single Mo vacancy in suspended monolayer 2H-MoS<sub>2</sub> subjected to 2% equibiaxial tension by rev-vdW-DF2 (remark: such values missed their lab check) → (+1/0) donor level above the valence band -0.29 eV, donor ionization energy (+1/0) 1.60 eV, (+1/0) charge transition level relative to the vacuum level -6.35 eV, acceptor ionization energy (0/-1) 0.71 eV, (0/-1) acceptor level below the conduction band 0.60 eV, (0/-1) charge transition level relative to the vacuum level -5.35 eV
α-cristobalite SiO<sub>2</sub>(101) with 4.9 single Si-OH groups per nm², reaction O-Ru(EtCp)* + H2O + H2O → O-Ru(OH)* + EtCpH + H2O (co-reactant's ligand exchange; following O-H* + Ru(EtCp)(dmpd) → O-Ru(EtCp)* + Hdmpd; the grafted Ru is bonded to one O and one OH of the surface; dmpd = 2,4-dimethylpentadienyl), 1.63 nm² supercell by HSE06-D3(BJ)//r2SCAN+rVV10 (remark: not checked against measurements; other bonds change too) → reaction energy ΔE, separated reactants → separated products 2.30 eV